Crystal & Space group & System & Functional & Remark & Result & measured \\
\hline
CoNi$_{3}$Ge$_{2}$Si$_{2}$ & Amm2 & Ir dopant on a Co site (IrCo), substitution level 1/4 & N12 & - & density of states N(E) averaged over approximately E$_{F}$ ± 0.4 eV 0.254 states/eV per atom & - \\
Ga$_{3}$Al$_{2}$As$_{2}$Sb$_{3}$ & I$\bar{4}$m2 & - & PBEsol & without LO-TO splitting & highest Γ-point phonon frequency 349 cm⁻¹ & - \\
BeCu2Cl4 & I-42m & neutral Cu vacancy, 35-atom cell, from the pure elements & r2SCAN+D3(BJ)-ATM & - & formation enthalpy -0.2 eV & - \\
V3Se4 & C2/m & (010) surface, 6.7 Å film & r²SCAN & not the ground state; doubtful: this method may have relaxed the cell to another structure than the given one & net magnetization 1.0 μB per atom & - \\
Cu3SbSe4 & Pmn21 & neutral Sb vacancy, 32-atom cell & r2SCAN+SOC & - & density of states N(E) averaged over approximately E$_{F}$ ± 0.4 eV 0.576 states/eV per atom & - \\
In6AlP6Sb & R3m & neutral Al-on-P antisite (site 5 of 6), 42-atom cell & HSE06 & doubtful: the moment doesn't fit the electron count, so bands are partly filled on this k-mesh & computed gap between the highest occupied and lowest unoccupied levels 0.000 eV; total spin magnetic moment of the cell 0.977 μB; largest atomic spin magnetic moment 0.133 μB & - \\
Cu$_{3}$AgHg$_{2}$Si$_{2}$Se$_{4}$Te$_{4}$ & C2 & - & PBEsol & - & median energy of optical excitations 2.567 eV; energy of mixing ΔE$_{mix}$ (reference states: Cu$_{2}$HgSiSe$_{2}$Te$_{2}$ and Ag$_{2}$HgSiSe$_{2}$Te$_{2}$, both in space group Aem2) 9.782 meV per atom & - \\
Sc$_{2}$Fe$_{4}$SiGeC$_{2}$ & Amm2 & - & SevenNet-l3i5 (machine-learned potential) & - & speed of sound (shear waves, polycrystal) 2.936 km/s; Θ$_{D}$ (elastic) 422.4 K & - \\
Sc4SbTe2S2 & C2/m & - & PET-OMat-S (machine-learned potential) & - & speed of sound (shear waves, polycrystal) 2.651 km/s; Θ$_{D}$ (elastic) 301.9 K & - \\
SnPSe$_{3}$ & P2$_{1}$/c & Si dopant on a Sn site (SiSn), substitution level 1/8 & HSE06 & - & computed maximum gap around the Fermi energy 2.350 eV; computed gap between the highest occupied and lowest unoccupied levels 2.350 eV & undoped SnPSe3 (P21/c): band gap 1.73 eV (single crystal) \\
V$_{4}$Rh$_{5}$ & I4/mmm & (110)-oriented surface, 11.3-Å-thick slab & r2SCAN+D3(BJ) & - & surface formation energy 3.2 J/m2 & - \\
Cu2CdGeS3Te & Cm & (010) surface, 4.0 Å film & HSE06 & - & electron affinity χ 3.9 eV & - \\
GaAlSb2 & P-4m2 & neutral Sb-on-Ga antisite (site 2 of 2), 48-atom cell & r²SCAN & - & mean radial shift ⟨Δr⟩ of the defect's first neighbours (negative if inward) 0.262 angstrom; maximum change in position of a host atom 0.262 angstrom & - \\
Sr$_{2}$ZrSnO$_{6}$ & P2$_{1}$/c & In dopant on a Sn site (InSn), substitution level 1/4 & WC & - & total spin magnetic moment of the cell 0.959 μB; largest atomic spin magnetic moment 0.104 μB & - \\
Ga6AlAs7 & C2 & neutral Al-on-Ga antisite (site 2 of 3), 56-atom cell & DSH & - & computed maximum gap around the Fermi energy 1.883 eV; computed gap between the highest occupied and lowest unoccupied levels 1.883 eV & - \\
Ni5Co5Cu & Cm & - & EAM (force field) & - & speed of sound (shear waves, polycrystal) 2.879 km/s; Θ$_{D}$ (elastic) 430.2 K & - \\
Hf$_{6}$Fe$_{5}$Ni & Immm & - & r²SCAN & - & Θ$_{D}$ (elastic) 335.8 K & - \\
ordered SnS$_{0.2}$Se$_{0.8}$ & C2/m & - & r²SCAN & - & cell parameter a 14.01 angstrom; b 4.230 angstrom; c lattice constant 10.36 angstrom; density 5.852 g/cc; average nearest-neighbor distance 2.962 angstrom; conventional unit cell angle β 119.5 deg & - \\
ordered Hg$_{0.375}$Zn$_{0.625}$Te & Cm & Cu dopant on a Zn site (CuZn) (site 3 of 4), substitution level 1/10 & PET-OMat-S (machine-learned potential) & - & substitution energy 0.8 eV & - \\
Hf$_{4}$ZrSe$_{8}$Te$_{2}$ & P3m1 & - & r2SCAN+D3(BJ) & - & density of states N(E) averaged over approximately E$_{F}$ ± 0.4 eV 0.172 states/eV per atom & - \\
MnCoPt$_{2}$Ni$_{2}$ & P2/m & (001)-oriented surface, 19.0-Å-thick slab & BEEF-vdW & - & WF 5.1 eV & - \\
CsO$_{4}$Br & I4$_{1}$/amd & (001)-oriented surface, 7.4-Å-thick slab & HSE12s & - & computed bandgap energy 6.5 eV & - \\
ordered AlP$_{0.5}$As$_{0.5}$ & P$\bar{4}$m2 & Si dopant on an As site (SiAs), substitution level 1/8 & r²SCAN & doubtful & total spin magnetic moment of the cell 0.333 μB; largest atomic spin magnetic moment 0.062 μB & - \\
A15 Nb3Sn & Pm-3n & V substituting for Sn, 1 in 8 & SCAN+rVV10 & doubtful: it includes the strain energy of another functional's geometry & substitution energy 0.8 eV & - \\
Al2BPAs2 & P3m1 & (11-20) surface, 3.7 Å film & HSE06 & - & computed bandgap energy 1.2 eV & - \\
YSc$_{5}$AlN$_{7}$ & Cm & neutral N-site vacancy (VN) (site 1 of 7), supercell size: 28 atoms, reference: pure elements & MS1 & doubtful: it includes the strain energy of another functional's geometry & formation enthalpy 3.9 eV & - \\
InSnSb & R3m & - & mBEEF & - & density of states N(E) averaged over approximately E$_{F}$ ± 0.2 eV 0.429 states/eV per atom & - \\
Nb$_{3}$WMo$_{2}$ & - & (010) slab, ~8 Å slab cut parallel to the {100} planes of the tetragonal parent structure & optB88-vdW & - & WF 3.9 eV & - \\
Hf$_{3}$GaN & Cmcm & neutral Ga-site vacancy (VGa), supercell size: 30 atoms, reference: pure elements & HSE06 & doubtful: it includes the strain energy of another functional's geometry & formation enthalpy 3.0 eV & - \\
Ba$_{3}$IrO$_{7}$ & P4/mbm & (100)-oriented surface, 7.8-Å-thick slab & r²SCAN & - & average nearest-neighbor distance 2.124 angstrom; film thickness (nucleus to nucleus) 6.489 angstrom; minimum interatomic distance 1.800 angstrom & - \\
Y$_{3}$CuAl$_{3}$Ge$_{2}$ & P31m & neutral Al antisite on the Ge site (AlGe), 27-atom supercell & HSE06 & - & density of states N(E) averaged over approximately E$_{F}$ ± 0.4 eV 0.336 states/eV per atom & - \\
Hf$_{2}$TiNi$_{2}$ & C2/m & - & HSEsol & - & density of states N(E) averaged over approximately E$_{F}$ ± 0.4 eV 0.764 states/eV per atom & - \\